Relaxed structures from a DFT study of As on Al's site at the As core of the perfect 60° dislocation in AlAs (F-43m)

They can include metastable forms and reference structures, such as a clean host or a free molecule. Learned potentials proposed many of the starting structures, and made any amorphous part.

The defect in the dipole's cell (Al287As289), relaxed in r2SCAN:
576
Lattice="18.933 -19.7561 -0.9002 22.6942 19.7561 0.4501 0 0 16.0645" pbc="T T T"
As 24.819 -0.431 -0.266
As 23.028 -3.707 -0.005
Al 18.332 -2.874 -0.001
Al 25.334 -2.863 -0.009
Al 23.196 -6.171 0.126
As 16.087 -3.73 0.135
As 30.361 -3.419 0.148
As 20.66 -16.88 0.211
Al 23.029 -16.036 0.199
As 23.202 -13.568 0.226
Al 25.559 -12.765 0.227
As 25.621 -10.272 0.21
Al 20.944 -9.46 0.217
Al 27.961 -9.428 0.237
As 20.89 -6.997 0.16
As 27.975 -6.909 0.176
Al 30.313 -5.986 0.234
Al 16.134 -16.059 0.271
As 16.289 -13.604 0.332
Al 18.594 -12.758 0.266
As 18.64 -10.301 0.272
Al 16.269 -6.183 0.253
As 11.088 -0.632 0.342
Al 14.07 -9.485 0.402
As 14.011 -7.055 0.419
Al 11.632 -3.003 0.423
Al 32.903 -2.76 0.446
As 11.781 -10.3 0.523
Al 9.467 -6.372 0.633
As 40.482 -0.441 0.613
Al 35.973 0.432 0.646
As 7.146 -7.056 0.736
As 33.579 -0.362 0.705
As 9.461 -3.987 0.754
As 36.519 2.852 0.785
Al 5.181 -2.838 0.895
Al 34.487 7.044 0.908
Al 32.183 3.95 0.952
As 32.167 6.35 1.009
As 5.749 -0.42 1.08
Al 1.225 0.441 1.053
Al 8.185 0.358 1.076
As 8.804 2.787 1.095
As 29.92 3.119 1.066
Al 11.254 3.583 1.139
Al 29.845 10.288 1.113
As 11.296 6.099 1.169
Al 27.576 7.084 1.176
As 13.67 9.472 1.227
As 27.542 9.506 1.203
As 25.322 6.189 1.295
Al 13.65 6.954 1.274
As 20.679 9.444 1.325
Al 16.02 10.281 1.301
Al 22.988 10.289 1.298
As 23.053 12.748 1.331
As 16.092 12.768 1.307
Al 18.454 13.568 1.349
Al 25.36 13.61 1.291
As 16.212 2.835 1.417
Al 18.53 3.678 1.449
Al 25.448 3.743 1.354
As 18.397 6.147 1.358
Al 20.709 6.979 1.352
As 18.662 16.033 1.411
As 25.551 16.063 1.376
Al 21.04 16.881 1.417
As 14.374 -0.552 1.498
As 23.206 2.858 1.453
Al 16.635 0.383 1.641
As 21.353 -0.443 1.72
As 28.263 -0.362 1.727
Al 23.614 0.422 1.701
As 19.524 -3.722 2.022
As 26.623 -3.648 2.04
Al 21.8 -2.88 1.974
Al 30.252 0.924 2.002
As 24.406 -6.974 2.148
Al 14.916 -2.923 2.149
Al 28.967 -2.759 2.089
Al 19.548 -16.041 2.226
Al 22.052 -12.743 2.237
As 22.109 -10.275 2.227
Al 24.438 -9.453 2.211
As 17.434 -7.031 2.243
Al 19.711 -6.177 2.162
Al 26.731 -6.129 2.164
As 17.216 -16.908 2.267
As 19.725 -13.582 2.267
As 29.119 -10.306 2.263
Al 17.497 -9.477 2.285
As 31.484 -6.881 2.269
Al 15.191 -12.749 2.354
As 15.207 -10.312 2.39
Al 12.864 -6.258 2.445
Al 33.868 -6.135 2.41
As 12.728 -3.834 2.432
As 34.037 -3.653 2.462
Al 36.476 -2.869 2.523
Al 10.632 -9.528 2.553
As 10.606 -7.124 2.62
As 37.029 -0.444 2.644
Al 39.405 0.418 2.629
Al 6.071 -6.196 2.767
Al 8.507 -3.062 2.805
Al 32.655 0.696 2.752
Al 35.515 3.781 2.812
As 6.185 -3.757 2.874
As 33.222 3.065 2.932
As 35.589 6.208 2.894
Al 31.028 7.113 3.038
As 9.124 -0.675 3.089
As 2.303 -0.412 3.058
Al 4.681 0.446 3.082
As 5.229 2.878 3.106
As 12.515 2.902 3.136
Al 7.655 3.647 3.12
Al 28.769 3.91 3.102
As 7.779 6.136 3.143
As 30.997 9.521 3.101
As 28.736 6.319 3.167
Al 10.149 6.925 3.199
Al 12.507 10.342 3.222
Al 26.416 10.324 3.227
As 14.865 6.139 3.305
Al 24.166 7.011 3.308
As 17.189 9.445 3.316
As 24.129 9.463 3.298
Al 19.521 10.268 3.334
As 26.459 12.764 3.282
Al 21.927 13.578 3.348
As 26.602 2.909 3.364
Al 14.917 3.646 3.363
Al 22.03 3.699 3.447
As 21.882 6.157 3.363
Al 17.2 6.965 3.353
As 19.596 12.736 3.354
As 22.139 16.037 3.416
Al 24.478 16.914 3.395
As 13.38 0.491 3.548
As 19.748 2.849 3.474
As 17.869 -0.459 3.691
As 24.819 -0.431 3.748
Al 20.137 0.402 3.686
Al 27.042 0.497 3.689
As 23.026 -3.706 4.01
Al 18.33 -2.892 4.01
Al 25.332 -2.863 4.006
Al 23.194 -6.17 4.142
As 16.105 -3.794 4.148
As 20.66 -16.877 4.227
Al 23.03 -16.036 4.219
As 23.201 -13.567 4.244
Al 25.559 -12.767 4.249
As 25.619 -10.274 4.228
Al 20.942 -9.46 4.234
As 20.887 -6.997 4.177
As 27.973 -6.911 4.192
As 30.359 -3.42 4.164
Al 16.133 -16.058 4.287
As 16.288 -13.604 4.348
Al 18.593 -12.758 4.283
As 18.638 -10.302 4.289
Al 27.96 -9.431 4.257
Al 16.281 -6.225 4.256
Al 30.311 -5.988 4.25
Al 14.07 -9.5 4.412
As 14.013 -7.075 4.426
As 11.273 -0.496 4.371
As 11.779 -10.308 4.537
Al 11.72 -2.949 4.483
Al 32.901 -2.761 4.462
As 40.482 -0.441 4.629
Al 9.487 -6.33 4.652
As 33.576 -0.362 4.721
Al 35.971 0.432 4.662
As 7.166 -7.034 4.753
As 9.521 -3.932 4.782
As 36.518 2.852 4.802
Al 5.186 -2.843 4.899
Al 34.485 7.037 4.922
Al 32.182 3.947 4.967
As 32.165 6.346 5.024
As 5.777 -0.427 5.08
Al 1.225 0.443 5.07
Al 8.209 0.358 5.08
As 8.829 2.779 5.133
As 29.92 3.116 5.081
Al 29.853 10.304 5.128
Al 11.321 3.481 5.217
As 11.317 6.029 5.227
Al 27.579 7.091 5.191
As 13.67 9.461 5.247
As 27.55 9.515 5.218
As 25.325 6.192 5.31
Al 13.652 6.938 5.298
As 20.677 9.439 5.34
Al 16.018 10.276 5.317
Al 22.985 10.286 5.313
As 23.052 12.746 5.345
As 16.091 12.765 5.323
Al 25.36 13.609 5.304
As 16.195 2.793 5.403
Al 25.449 3.746 5.369
As 18.391 6.133 5.37
Al 20.703 6.972 5.366
Al 18.452 13.566 5.365
As 18.661 16.032 5.427
As 25.554 16.063 5.385
Al 21.039 16.881 5.433
As 23.207 2.86 5.466
Al 18.51 3.658 5.45
As 14.531 -0.781 5.725
As 21.353 -0.442 5.734
As 28.262 -0.364 5.743
Al 16.655 0.329 5.683
Al 23.614 0.423 5.714
As 19.525 -3.723 6.041
Al 21.8 -2.879 5.991
Al 30.251 0.922 6.019
As 26.622 -3.649 6.056
Al 28.966 -2.76 6.105
Al 19.547 -16.041 6.243
As 22.107 -10.274 6.244
Al 24.435 -9.452 6.228
As 24.404 -6.974 6.164
Al 19.709 -6.178 6.18
Al 26.73 -6.13 6.179
Al 15.018 -3.074 6.239
As 17.215 -16.908 6.283
As 19.723 -13.581 6.284
Al 22.05 -12.743 6.254
As 29.12 -10.313 6.28
Al 17.496 -9.481 6.305
As 17.434 -7.037 6.269
As 31.483 -6.884 6.284
Al 15.19 -12.75 6.37
As 15.205 -10.313 6.407
Al 33.867 -6.136 6.426
Al 12.863 -6.298 6.455
As 12.773 -3.89 6.464
As 34.036 -3.654 6.477
Al 36.475 -2.869 6.539
Al 10.626 -9.541 6.564
As 10.598 -7.14 6.633
Al 39.404 0.418 6.645
As 37.028 -0.444 6.659
Al 6.06 -6.21 6.782
Al 8.465 -3.096 6.819
Al 32.654 0.696 6.769
Al 35.514 3.78 6.829
As 6.15 -3.776 6.888
As 33.22 3.064 6.948
As 35.588 6.206 6.911
As 9.057 -0.728 7.096
As 2.316 -0.412 7.065
Al 4.702 0.44 7.092
As 5.237 2.875 7.122
Al 7.664 3.639 7.145
Al 28.768 3.908 7.117
Al 31.025 7.108 7.052
As 30.991 9.514 7.115
As 12.66 2.687 7.24
As 7.782 6.131 7.162
As 28.733 6.315 7.181
Al 10.155 6.915 7.22
Al 12.507 10.338 7.238
Al 26.412 10.318 7.241
As 14.874 6.118 7.322
Al 24.166 7.01 7.322
As 17.19 9.441 7.331
As 24.126 9.461 7.313
Al 19.521 10.266 7.348
As 26.449 12.756 7.296
As 26.6 2.908 7.379
Al 14.974 3.624 7.38
As 21.882 6.158 7.377
Al 17.204 6.959 7.367
As 19.597 12.735 7.368
Al 21.928 13.578 7.362
As 22.142 16.037 7.429
Al 24.483 16.914 7.407
Al 13.184 0.209 7.469
As 19.748 2.851 7.482
Al 22.028 3.701 7.458
As 17.91 -0.46 7.73
Al 20.164 0.408 7.716
Al 27.041 0.496 7.705
As 24.817 -0.43 7.764
As 23.027 -3.705 8.027
Al 18.361 -2.888 8.044
Al 25.332 -2.861 8.022
As 20.661 -16.878 8.242
Al 23.032 -16.039 8.233
As 25.618 -10.274 8.243
As 20.887 -6.996 8.195
As 27.973 -6.912 8.207
Al 23.193 -6.169 8.159
As 16.164 -3.842 8.24
As 30.359 -3.421 8.18
Al 16.131 -16.059 8.303
As 23.2 -13.569 8.259
Al 18.592 -12.758 8.301
Al 25.558 -12.768 8.264
As 18.637 -10.302 8.31
Al 20.94 -9.459 8.251
Al 27.96 -9.433 8.27
Al 16.297 -6.264 8.31
Al 30.311 -5.989 8.265
As 16.286 -13.605 8.365
Al 14.07 -9.505 8.433
As 14.016 -7.082 8.449
As 11.148 -0.651 8.397
Al 11.645 -3.036 8.472
Al 32.902 -2.761 8.478
As 11.778 -10.309 8.552
As 40.486 -0.441 8.641
Al 9.463 -6.377 8.666
As 33.577 -0.363 8.737
Al 35.971 0.432 8.679
As 7.142 -7.06 8.769
As 9.458 -3.993 8.792
As 36.517 2.851 8.818
Al 5.177 -2.842 8.919
Al 34.484 7.037 8.938
Al 32.181 3.947 8.983
As 32.164 6.346 9.039
As 5.768 -0.429 9.104
Al 8.21 0.343 9.09
Al 1.231 0.441 9.079
As 8.856 2.762 9.144
As 29.918 3.117 9.097
Al 29.842 10.284 9.145
Al 11.366 3.446 9.227
As 11.329 6.003 9.233
Al 27.575 7.082 9.208
As 27.54 9.504 9.235
As 25.321 6.189 9.326
Al 13.658 6.93 9.309
As 13.672 9.455 9.26
Al 16.019 10.274 9.331
Al 22.988 10.289 9.329
As 16.091 12.763 9.338
Al 25.359 13.609 9.32
As 16.239 2.834 9.436
Al 25.447 3.743 9.384
As 18.404 6.149 9.388
Al 20.713 6.982 9.383
As 20.68 9.446 9.356
As 23.051 12.748 9.361
Al 18.453 13.566 9.379
As 18.662 16.031 9.441
As 25.547 16.062 9.402
Al 21.041 16.881 9.446
As 23.205 2.86 9.481
Al 18.547 3.68 9.472
As 14.429 -0.544 9.607
Al 16.666 0.384 9.675
Al 23.624 0.425 9.737
As 21.367 -0.442 9.762
As 28.262 -0.363 9.759
Al 21.814 -2.879 10.016
Al 30.251 0.922 10.033
As 19.542 -3.722 10.073
As 26.622 -3.646 10.071
Al 28.967 -2.759 10.12
Al 24.433 -9.45 10.241
As 24.404 -6.972 10.179
Al 19.716 -6.178 10.203
Al 26.728 -6.125 10.192
Al 14.929 -2.93 10.151
As 17.213 -16.908 10.298
Al 19.545 -16.042 10.257
As 19.722 -13.582 10.301
Al 22.048 -12.743 10.267
As 22.106 -10.274 10.259
As 29.121 -10.318 10.288
Al 17.501 -9.491 10.336
As 17.447 -7.051 10.315
As 31.484 -6.885 10.299
Al 15.19 -12.752 10.389
As 15.207 -10.316 10.427
Al 33.868 -6.137 10.441
Al 12.87 -6.279 10.47
As 12.746 -3.862 10.471
As 34.038 -3.655 10.493
Al 10.63 -9.538 10.582
As 10.606 -7.136 10.649
Al 36.477 -2.87 10.555
As 37.03 -0.445 10.675
Al 39.407 0.416 10.659
Al 6.054 -6.214 10.799
Al 8.455 -3.102 10.835
Al 32.654 0.696 10.784
Al 35.514 3.781 10.845
As 6.141 -3.78 10.906
As 35.587 6.206 10.928
As 33.22 3.065 10.964
As 9.027 -0.728 11.124
As 2.307 -0.414 11.083
Al 4.688 0.44 11.108
As 5.24 2.872 11.134
Al 7.673 3.631 11.149
Al 28.768 3.907 11.134
Al 31.027 7.108 11.069
As 30.995 9.515 11.132
As 7.783 6.125 11.172
As 28.734 6.315 11.198
Al 10.158 6.906 11.22
Al 12.507 10.336 11.25
As 12.656 2.732 11.285
As 14.878 6.13 11.341
Al 24.168 7.01 11.34
As 17.192 9.446 11.348
As 24.125 9.46 11.33
Al 26.411 10.316 11.259
As 26.444 12.754 11.314
As 26.599 2.908 11.395
Al 14.983 3.641 11.405
As 21.884 6.16 11.395
Al 17.209 6.966 11.384
Al 19.523 10.269 11.365
As 19.596 12.737 11.385
Al 21.927 13.578 11.379
As 22.138 16.037 11.446
Al 24.478 16.913 11.423
Al 13.139 0.271 11.493
As 19.758 2.858 11.507
Al 22.038 3.703 11.479
As 17.884 -0.444 11.733
Al 20.152 0.412 11.725
Al 27.045 0.498 11.724
As 24.823 -0.43 11.785
Al 18.338 -2.875 12.048
Al 25.338 -2.862 12.042
As 23.033 -3.706 12.051
Al 23.027 -16.038 12.24
As 20.892 -6.996 12.217
As 27.973 -6.904 12.217
Al 23.198 -6.17 12.178
As 16.099 -3.749 12.179
As 30.36 -3.418 12.195
As 20.658 -16.88 12.254
Al 16.132 -16.059 12.321
As 23.199 -13.568 12.271
Al 18.594 -12.762 12.322
Al 25.555 -12.764 12.27
As 18.642 -10.306 12.337
As 25.618 -10.271 12.253
Al 20.943 -9.46 12.27
Al 27.957 -9.421 12.273
Al 16.272 -6.196 12.301
Al 30.313 -5.985 12.279
As 16.287 -13.604 12.384
Al 14.072 -9.496 12.448
As 11.121 -0.632 12.411
As 14.015 -7.07 12.463
Al 11.631 -3.013 12.489
Al 32.903 -2.76 12.494
As 11.781 -10.306 12.57
Al 9.464 -6.376 12.681
As 40.484 -0.442 12.659
Al 35.973 0.432 12.694
As 7.143 -7.06 12.785
As 9.454 -3.992 12.809
As 33.578 -0.362 12.753
As 36.517 2.852 12.835
Al 5.169 -2.842 12.936
Al 32.182 3.948 13
Al 34.486 7.039 12.956
As 5.749 -0.427 13.124
Al 8.187 0.344 13.114
Al 1.227 0.44 13.097
As 29.919 3.118 13.114
As 32.166 6.347 13.057
As 8.843 2.766 13.162
As 11.319 6.029 13.249
Al 27.576 7.082 13.224
Al 29.843 10.285 13.161
Al 11.343 3.482 13.251
As 25.322 6.188 13.343
Al 13.655 6.939 13.326
As 13.671 9.461 13.277
As 27.541 9.504 13.251
Al 16.02 10.278 13.348
Al 22.987 10.29 13.346
Al 25.356 13.608 13.337
Al 25.449 3.743 13.403
As 18.404 6.154 13.406
Al 20.714 6.984 13.4
As 20.68 9.447 13.373
As 23.049 12.748 13.378
As 16.092 12.766 13.355
Al 18.454 13.567 13.397
As 25.541 16.062 13.419
As 16.237 2.847 13.46
As 23.207 2.86 13.502
Al 18.548 3.687 13.493
As 18.663 16.032 13.459
Al 21.042 16.88 13.465
As 14.41 -0.518 13.615
Al 16.655 0.398 13.689
As 21.354 -0.439 13.773
As 28.265 -0.363 13.777
Al 23.616 0.424 13.752
Al 21.8 -2.877 14.026
As 19.522 -3.715 14.078
As 26.627 -3.649 14.09
Al 28.97 -2.759 14.138
Al 30.253 0.924 14.053
As 24.409 -6.975 14.197
Al 19.708 -6.171 14.215
Al 26.733 -6.13 14.21
Al 14.923 -2.905 14.161
As 17.216 -16.909 14.315
Al 19.549 -16.045 14.274
As 19.728 -13.587 14.318
Al 22.053 -12.745 14.284
As 22.112 -10.277 14.276
As 29.114 -10.283 14.294
Al 17.492 -9.464 14.343
Al 24.439 -9.453 14.258
As 17.426 -7.012 14.309
As 31.485 -6.877 14.314
Al 15.191 -12.745 14.405
As 15.205 -10.306 14.444
Al 12.869 -6.27 14.486
Al 33.869 -6.133 14.457
As 12.748 -3.853 14.476
As 34.038 -3.652 14.509
Al 10.632 -9.533 14.599
Al 36.477 -2.869 14.571
As 10.607 -7.131 14.665
As 37.03 -0.444 14.691
Al 39.407 0.416 14.676
Al 6.053 -6.216 14.815
Al 32.656 0.697 14.801
As 6.132 -3.783 14.923
Al 8.443 -3.109 14.85
Al 35.515 3.783 14.862
As 35.589 6.21 14.945
As 33.222 3.067 14.981
As 8.991 -0.733 15.147
As 2.302 -0.413 15.103
Al 4.681 0.444 15.128
As 5.223 2.877 15.146
Al 31.028 7.11 15.086
As 30.996 9.517 15.149
Al 7.643 3.647 15.152
Al 28.769 3.909 15.151
As 7.775 6.14 15.181
As 28.735 6.317 15.215
Al 10.137 6.958 15.217
As 12.625 2.77 15.297
As 24.124 9.46 15.346
Al 12.507 10.348 15.264
Al 26.41 10.315 15.275
As 26.443 12.752 15.33
As 26.601 2.908 15.413
Al 14.968 3.647 15.425
As 14.873 6.136 15.358
As 21.883 6.159 15.412
Al 17.207 6.968 15.402
Al 24.167 7.009 15.357
As 17.191 9.447 15.365
Al 19.523 10.269 15.382
As 19.597 12.737 15.402
Al 21.928 13.578 15.397
Al 24.481 16.913 15.445
Al 13.07 0.31 15.468
As 19.751 2.859 15.528
Al 22.033 3.702 15.498
As 22.14 16.037 15.465
As 17.872 -0.443 15.744
Al 20.144 0.413 15.742
Al 27.043 0.497 15.739
